First-principles data

1. Cs2TeO3 [P321]: r2SCAN wavenumber of the lowest-lying optical phonon at the Brillouin zone centre (negative if imaginary) 45.87 cm^-1, mean high-frequency relative permittivity 2.805, n∞ (orientational average) 1.675, optical birefringence (extraordinary minus ordinary) -0.036
2. GeSi3 [P-4m2], -1.5% biaxial strain in the (001) plane: WC volume 20 Å^3/atom
3. NbSi6W2 [Fmmm]: r2SCAN ρ(300 K) 17 μΩ cm
4. CdHfN2 [R-3m]: PET-OMat-S (machine-learned potential) E_f -0.8 eV per atom
5. MgFe2SiP [I4mm]: PBEsol E_f -0.5 eV per atom
6. Na2CdZn3AlGaS8 [P1]: PBEsol D_calc 3.384 g/cm^3, average nearest-neighbor distance ⟨dNN⟩ 2.340 Å, cell parameter a 6.401 Å, b 6.681 Å, length of lattice vector c 8.121 Å, average distance from the Na site to its 4 nearest neighbors 2.674 Å
7. In2Ga2Se3Te [R3m]: r2SCAN+D3(BJ) E_f -0.6 eV per atom
8. Ge7Sb [R3m]: HSE06 calculated band gap 0.0 eV
9. Ga3P2Sb [P-4m2]: HSE06 volume 23 Å^3/atom
10. I6MgRbSb [P312]: r2SCAN (remark: without LO-TO splitting) highest optical phonon frequency at Γ 208 cm^-1
11. Lu2O3 [Pnma]: r2SCAN mean high-frequency relative permittivity 4.525, n∞ (orientational average) 2.127; vs lab value: Lu2O3 (Ia-3): electronic permittivity 4, refractive index 1.9349 (at 589 nm)
12. BMg3N3 [P4/mmm]: PBEsol B0 119 GPa